Computed values

Co3PdNi6 (space group P21/m) was studied in HSE06, where its calculated electronic band gap equals 0.0 eV.